Calculated properties

Task: estimate the rVV10 result for monoclinic C₁₀H₄Br₂N₄S₄ (P2₁/c) (at p = 4 GPa).
Answer: lowest zone-center optical phonon frequency (negative if imaginary) 37.72 1/cm

Task: estimate the EAM (force field) result for Ti4AgAl5 (P4/mmm) (+1.6% uniaxial strain along [001]).
Answer: V/N 17.5 A^3/atom